{"compound": "Ti_2 on a bare (110)-oriented rutile TiO₂ substrate", "method": "r2SCAN+rVV10", "remark": "depends on the slab's thickness; this method missed its lab check; reactions weren't searched for, so a lower one may exist", "ΔE (surface-bond-breaking vs lowest-energy intact configuration) [eV]": -1.63}